formula & symmetry & system & functional & lowest optical-branch frequency at the BZ center (negative for an imaginary mode) [1/cm] \\
\hline
ordered Nb$_{0.4}$Ta$_{0.6}$ & C2/m & on the lattice of Nb2Mo3 & HSE06 hybrid DFT & 79.31 \\